## Ge(111) capped by a monolayer of Br, one on each topmost Ge, etch step (*Ge)3GeBr + H2O(g) → (*Ge)2GeBr(OH) + *GeH (H2O breaking the Ge-Ge back bond), 1.25 nm² cell
r²SCAN+rVV10 results
remark: not checked against measurements
adsorption energy before reaction (negative if bound): -0.17 eV
reaction energy relative to the separated reactants: 1.31 eV

## ordered Mg0.5Zn0.5Se [P-4m2, no. 115], Zn-site Sc, an ordered alloy
r²SCAN+rVV10 results
QTAIM charge of the Sc atom with the defect in the +1 charge state: 1.80 e

## zircon-type HfSiO4, Hf-site Y complexed with Si-site P, charge +1, spin 1/2, about Cs symmetry, nucleus: O with 1 Si at 1.60 Å and 2 Hf at 2.13 to 2.29 Å, 2.67 Å from the atom with the most spin, mean of 2 alike
DD-PBE0 on HSE06 geometries results
remark: the sign means little, as η is near 1
quadrupolar coupling constant χ of oxygen-17: 2.50 MHz

## reactant complex (RC) for the ligand-exchange reaction Ti(CH3)Cl3 + AlI3 → TiCl3I + Al(CH3)I2 in the gas phase, singlet
PBE0-D3(BJ)//ωB97X-D3(BJ) results
remark: not checked against measurements
ΔH_298 with respect to the isolated reactants: -63.0 kJ mol⁻¹

## amorphous In-Ga-Zn-O (In:Ga:Zn = 2:3:1), Zn atom (bonded to 4 O; 3.94 Å from the defect) at an O vacancy holding one H (charge +1; as H on metal; the missing O was bonded to 3 In and 1 Ga; nearest metals In at 2.3 Å, In at 2.4 Å, Ga at 2.4 Å, In at 2.5 Å and Ga at 2.8 Å)
DFT-r2SCAN results
remark: not checked against measurements; a learned potential made the glass; without the cell's charged background, about 0.2 eV higher per unit of positive charge; with the core hole its sign may differ
ΔE_B(Zn 1s, initial state) with respect to the pristine-film Zn average: 0.26 eV
Zn 1s binding energy shift without final-state effects, relative to the same atom in the absence of the defect: 0.04 eV

## ZrO2/SiO2 (IL)/Si(001), O vacancy (charge 0; 2.2 Å into the amorphous SiO2 from the Si/SiO2 interface at the channel's upper face; nearest its centre are Si at 1.2 Å, Si at 1.4 Å and O at 2.2 Å) in a stack
PBEsol on HSE06 geometries results
remark: atoms' shifts narrowly missed their lab check; one small model of the interface
initial-state Si 2p binding energy shift due to the defect, for a single atom 1.2 Å from the defect centre: -0.12 eV
initial-state Si 2p binding energy shift due to the defect, for a single atom 1.4 Å from the defect centre: -0.09 eV
initial-state O 1s binding energy shift due to the defect, for a single atom 2.2 Å from the defect centre: 0.02 eV
change in O 1s binding energy on introducing the defect (initial-state model, single atom, lower in value of 2 kinds of site 2.3 Å from the defect centre): 0.01 eV
defect-induced O 1s XPS binding energy shift in the initial-state approximation, averaged over the 2 atoms forming the higher-valued of 2 sets located 2.3 Å from the center of the defect: 0.11 eV
initial-state O 1s binding energy shift due to the defect, for a single atom 2.6 Å from the defect centre: -0.08 eV

## amorphous oxide of Ga and Zn in the atomic ratio 2:1, O atom (bonded to 3 Ga at 1.86 to 1.91 Å), defect-free, quenched sample 3
r²SCAN with semicore states results
remark: such values missed their lab check; a learned potential made the glass
NQCC C_Q for ¹⁷O: 5.25 MHz

## the aqueous cleavage of the Ga-O bond of GaCl2(H2O)-OGa(OH)2(H2O) (a cluster model of Ga2O3) by OH⁻, 3 further explicit waters, etchant at 1 mol/L, hydrolysis
LC-ωPBE-D3(BJ)/SMD//B3LYP-D4 results
remark: this method missed its lab check; the change with temperature is unreliable; the metal has fewer neighbors than in many solids, so may react far more easily than its film; the metal may hold too few waters; ωB97M-V's barriers on metals are below measured ones; forms with a further bridge, which can be much lower, were left out
log10 of the Eyring rate constant per bond (s⁻¹) at 80 °C and 1 M etchant: 8.0

## transition state of the gas-phase ligand exchange SiH2(OCH3)2 + SiH4 → SiH3OCH3 + SiH3OCH3, singlet path
ωB97X-D3(BJ) results
distance between the Si and O atoms of the bond being broken: 1.74 Å
breaking-bond Si-O MBO: 0.76
distance between the Si and H atoms of the bond being broken: 1.63 Å
breaking-bond Si-H MBO: 0.56
r(Si–H) for the bond being formed: 1.79 Å
Mayer bond order of the incipient Si···H bond: 0.37

## amorphous oxide of In and Ga in the atomic ratio 2:1, In atom (bonded to 5 O; 3.83 Å from the defect) at interstitial H (charge -1; as a hydroxyl; nearest metals In at 2.1 Å, In at 2.4 Å, In at 2.4 Å, In at 2.7 Å and In at 2.8 Å)
DFT-r2SCAN results
remark: not checked against measurements; a learned potential made the glass; the structure isn't a minimum in HSE06; it may ionize in a larger cell; metals trap two of the electrons, and in HSE06 such forms are almost never as stable as charge +1; without the cell's charged background, about 0.2 eV higher per unit of positive charge; with the core hole its sign may differ
ΔE_B(In 1s, initial state) with respect to the pristine-film In average: 0.22 eV
In 1s binding energy shift without final-state effects, relative to the same atom in the absence of the defect: 0.12 eV

## polar orthorhombic HfO2 (space group 29) with cation-site Y at 6.25% and compensating O vacancies on 1.56% of the O sublattice, (001) film at -1% biaxial strain, one quasi-random Hf30Y2O63 cell, uniform polarization reversal with the polar and spacer layers swapping roles
r²SCAN+rVV10 results
remark: not checked against measurements
ferroelectric switching barrier: 69.1 meV per formula unit
E_reversed − E_initial (dopants fixed in place): 20.1 meV per formula unit
½ΔP on switching, c-axis component: 52.4 μC/cm²

## GeO2 with an amorphous structure, one NH3 molecule, at one cell's lowest site, centred 2.49 Å from the nearest atom of the undisturbed glass, closest contact H to O 1.98 Å
r²SCAN+rVV10 results
remark: not checked against measurements; a learned potential made the glass
solution energy (relative to the free gas, negative if bound): -1.23 eV
zero-point energy (ZPE) contribution to the energy of solution: 0.15 eV

## glassy Ga2O3, O atom (bonded to 3 Ga; 3.11 Å from the defect) at interstitial H (charge -1; as H on metal; nearest metals Ga at 1.5 Å, Ga at 2.4 Å, Ga at 3.1 Å, Ga at 3.2 Å and Ga at 3.3 Å)
DFT-r2SCAN results
remark: not checked against measurements; a learned potential made the glass; usually not the lowest form at this charge; without the cell's charged background, about 0.2 eV higher per unit of positive charge; with the core hole its sign may differ
ΔE_B(O 1s, initial state) with respect to the pristine-film O average: 0.07 eV
O 1s binding energy shift without final-state effects, relative to the same atom in the absence of the defect: -0.07 eV

## amorphous phosphosilicate with a 1:8 phosphorus-to-silicon atom ratio (represented by Si32P4O74), reaction Si-O + CH3OH → Si-OCH3 + H-O of one molecule with one Si-O bond, at one 1.61 Å bond picked as typical, with the attacked Si bonded to 4 O, and the leaving O to 2 Si at an angle of 162° to the bond, with the molecule beside it, before it reacts
r²SCAN+rVV10 results
remark: the glass is a bond-switching model
Bader charge on Si at the site of attack: 3.28 e
AIM charge on the departing oxygen atom: -1.64 e
net Bader charge on the reacting molecule's O: -1.18 e
partial charge (Bader) on the transferred H: 0.62 e

## zircon-type ZrSiO4, Zr-site La complexed with O-site F, charge -1, spin 1/2, about Cs symmetry, nucleus: O with 1 Si at 1.60 Å, 1 Zr at 2.19 Å and 1 La at 2.32 Å, 2.19 Å from the atom with the most spin
r²SCAN on HSE06 geometries results
remark: this charge is never the stable one
quadrupolar coupling constant χ of oxygen-17: -2.72 MHz
net unpaired spin inside the atomic Voronoi polyhedron: 0.008 electrons

## c-BAs, B-site Cr, net spin 2 μB at charge +1 and 3 μB at charge 0
DD-r²SCAN results
remark: may be a broken-symmetry spin state; such barriers missed their lab check, and real ones can be far lower
Marcus electron-capture barrier, q = +1: 2.18 eV
hole capture barrier from Marcus theory (initial charge state 0): 0.04 eV

## InGaZnO4 [P2/m, no. 10], O-site N complexed with Zn-site Mg, with its cations ordered, on the O site with 2 Ga + 2 Zn neighbours at a mean 1.99 Å, net spin 1 μB at charge +2 and 0 μB at charge +1, in a metastable form at charge +1
DFT-r2SCAN results
remark: one charge is never the lowest (negative U); the pair isn't bound at some charges; such values missed their lab check
effective phonon frequency ħΩ for charge state +2 in the +2/+1 configuration coordinate diagram: 33 meV
Franck–Condon relaxation energy in charge state +1 after a vertical transition from charge state +2: 1.18 eV
S_HR in charge state +1, from the geometry of charge state +2: 35
effective phonon frequency ħΩ for charge state +1 in the +2/+1 configuration coordinate diagram: 30 meV

## otherwise H-covered AlN(0001), reaction AlCH3(g) + NH2* → NH(AlH(CH3))* (insertion in a surface bond) at a surface Al atom, H on three top atoms in four, a neighbouring Al bears H, 1.00 nm² cell
rev-vdW-DF2//r²SCAN+rVV10 results
remark: not checked against measurements; the surface rearranged as it relaxed
reaction energy from separated reactants to product: -3.21 eV

## amorphous oxide of Ga and Zn in the atomic ratio 1:2, Ga atom (bonded to 4 O; 2.57 Å from the defect) at an O vacancy holding two H (charge +2; as one H on metal and a hydroxyl; the missing O was bonded to 1 Ga and 3 Zn; nearest metals Ga at 1.7 Å, Zn at 2.3 Å, Zn at 2.8 Å, Zn at 3.0 Å and Zn at 3.4 Å)
HSE06 on r²SCAN geometries results
remark: such values missed their lab check; a learned potential made the glass
⁷¹Ga quadrupolar coupling constant C_Q: 32.8 MHz

## germanium vacancy close to the interface between SiO2 and Si0.75Ge0.25(110) strained to the Si lattice constant, 6.8 Å into the Si0.75Ge0.25 from interface 1, at a site bonded to 1 Ge + 3 Si, Fermi level at the VBM of Si0.75Ge0.25, against Ge
HISS results
remark: one site in one model; a nearby site is lower; a lower state of another sort isn't counted; not converged with the cell's size; not checked against measurements
E_form(q = +1): 4.33 eV

## MoS2, 6 layers, stacking AbA BcB AbA BcB CaC BcB, sites lettered from the bottom, anions in capitals
rev-vdW-DF2 with spin-orbit coupling results
remark: not checked against measurements
contribution of layer 5 from the bottom to the conduction band minimum: 7 %
contribution of layer 6 from the bottom to the conduction band minimum: 2 %

## rutile TiO2 [P42/mnm], Hg on Ti's site, net spin 0 μB at charge 0 and 1 μB at charge -1, in a metastable form at charge 0
DFT-r2SCAN results
remark: one charge is never the lowest (negative U); depends on the cell's size; such barriers missed their lab check, and real ones can be far lower
Marcus electron-capture barrier, q = 0: 0.50 eV

## amorphous oxide of In and Zn in the atomic ratio 1:3, Zn atom (bonded to 4 O; 2.42 Å from the defect) at interstitial H (charge -1; as a hydroxyl; nearest metals Zn at 2.3 Å, Zn at 2.4 Å, Zn at 2.5 Å, Zn at 2.5 Å and Zn at 2.5 Å)
DFT-r2SCAN results
remark: such values missed their lab check; a learned potential made the glass; it may ionize in a larger cell; metals trap two of the electrons, and in HSE06 such forms are almost never as stable as charge +1
⁶⁷Zn quadrupole coupling constant (C_Q): 17.2 MHz
η (EFG): 0.78

## Al(hfac) adsorbed on Al/Cu-terminated η2-CuAl(001) (axes b < c < a), hfac: hexafluoroacetylacetonate
RPBE//rev-vdW-DF2 results
remark: the same calculation in rev-vdW-DF2 missed its lab check
formation energy w.r.t. Al(s) + H2O(g) + CH4(g) + HF(g) + H2(g): 9.72 eV